Computed values

| crystal | space group | case | theory | remark | E$_{vac}$ − E$_{F}$ [eV] |
|---|---|---|---|---|---|
| (110) Bi$_{2}$CoTi$_{4}$ surface | I4/mcm | 2 Bi termination above 2 Ti | DFT (r2SCAN) | - | 4.5 |
| (001) Mg$_{2}$Sr$_{11}$Si$_{10}$ surface | C2/m | Mg termination above Si | DFT (r2SCAN) | - | 3.2 |
| (001) ZnHf$_{2}$ surface | I4/mmm | Zn termination above Hf | DFT (r2SCAN) | - | 3.9 |
| (001) GaFe$_{6}$Ge surface | P4/mmm | FeGe termination above 2 Fe | DFT (r2SCAN) | - | 4.5 |
| (001) PtPd$_{2}$Co surface | P4mm | Pd termination above Pt | DFT (r2SCAN) | - | 5.1 |
| (101) Sn$_{4}$Au surface | I4$_{1}$/a | half a plane of Sn termination above Sn, Sn and Au | DFT (r2SCAN) | - | 4.3 |
| (201) CdNi$_{2}$Pr$_{2}$ surface | P4/mbm | Ni termination above Pr | DFT (r2SCAN) | - | 3.1 |
| (0001) InIrDy surface | P$\bar{6}$2m | Dy$_{3}$Ir termination above Ir$_{2}$In$_{3}$ | DFT (r2SCAN) | - | 3.3 |
| BaNi2Al5 | Immm | (011) surface, ending in half a plane of Ba over Al | DFT (r2SCAN) | - | 2.3 |
| (110) L21 GaHfNi$_{2}$ surface | - | GaHfNi2 termination above GaHfNi2 | DFT (r2SCAN) | - | 4.1 |
| BaRhIn2 | Cmcm | (100) surface, ending in BaRhIn2 over BaRhIn2 | DFT (r2SCAN) | - | 3.4 |
| (10$\bar{1}$0) Nb$_{3}$Ba$_{4}$O$_{12}$ surface | P6$_{3}$mc | half a plane of O termination above Ba$_{2}$Nb$_{2}$O$_{2}$ | DFT (r2SCAN) | - | 6.0 |
| Mo3Al2C | P4132 | (100) surface, ending in Mo over Al | DFT (r2SCAN) | - | 4.2 |
| (101) ZrS surface | I4$_{1}$md | half a plane of S termination above Zr | DFT (r2SCAN) | - | 3.9 |
| (001) tetragonal CaSi$_{2}$ surface | - | Ca termination above Si | DFT (r2SCAN) | - | 2.0 |
| TiW3 | Fm-3m | (100) surface, ending in 2 W over TiW | DFT (r2SCAN) | - | 4.1 |
| (110) Cu$_{2}$Mg surface | Fd$\bar{3}$m | Cu termination above MgCu | DFT (r2SCAN) | - | 4.1 |
| (100) Ni$_{5}$Hf surface | F$\bar{4}$3m | half a plane of Ni termination above 2 Ni | DFT (r2SCAN) | - | 4.7 |
| (0001) TlPdLa surface | P$\bar{6}$2m | La$_{3}$Pd termination above Pd$_{2}$Tl$_{3}$ | DFT (r2SCAN) | - | 2.6 |
| (110) ZnPtCoTi surface | F$\bar{4}$3m | ZnPtCoTi termination above ZnPtCoTi | DFT (r2SCAN) | - | 4.6 |
| Co3N | P6322 | (0001) surface, ending in half a plane of N over 3 Co | DFT (r2SCAN) | - | 5.2 |
| (101) ZnAuCaSi$_{2}$ surface | I$\bar{4}$m2 | Ca termination above Au | DFT (r2SCAN) | - | 2.1 |
| (102) PtSe surface | P4$_{2}$/mmc | half a plane of Pt termination above PtSe$_{2}$ | DFT (r2SCAN) | - | 5.2 |
| (101) Ti$_{4}$CO surface | I4$_{1}$md | Ti termination above Ti$_{2}$C, Ti and C | DFT (r2SCAN) | - | 4.3 |
| (10$\bar{1}$) Mn$_{3}$O$_{13}$P$_{3}$ surface | P2$_{1}$/m | half a plane of O termination above P | DFT (r2SCAN) | The work function lies outside the usual range, so it may be wrong | 9.1 |
| (010) Sc$_{5}$GeSe$_{5}$ surface | C2/m | Sc$_{5}$GeSe$_{5}$ termination above Sc$_{5}$GeSe$_{5}$ | DFT (r2SCAN) | - | 3.8 |
| (10$\bar{1}$1) D019 GaFe$_{3}$ surface | - | 2 Fe termination above FeGa | DFT (r2SCAN) | - | 4.0 |
| (110) alpha-Ga$_{5}$Fe$_{6}$ surface | - | half a plane of Ga termination above Fe | DFT (r2SCAN) | - | 4.2 |
| La2Ti3VO10 | I-4m2 | (001) surface, ending in TiO2 over O, La, O, O, Ti, O and V | DFT (r2SCAN) | - | 2.8 |
| (010) Ru$_{3}$W surface | Pmmn | WRu termination above 2 Ru | DFT (r2SCAN) | - | 4.3 |
| filled skutterudite Fe4PrSb12(110) slab | - | outermost layer 2 Sb, subsurface Fe2Sb2 | DFT (r2SCAN) | - | 4.6 |
| Ta2AuAl | I4/mmm | (101) surface, ending in Au over Ta | DFT (r2SCAN) | - | 4.6 |